Computed values

Within r2SCAN meta-GGA, monoclinic CaGaAlSe2S2 (space group P21, #4) ((010)-plane biaxial strain: -1.6%) is found to have a strain normal to the (010) plane of 0.857 %.

orthorhombic LiGaSSe (space group I212121, #24) ((010)-plane biaxial strain: -2%) was studied in HSE06 hybrid DFT, where its strain normal to the (010) plane equals 1.918 %.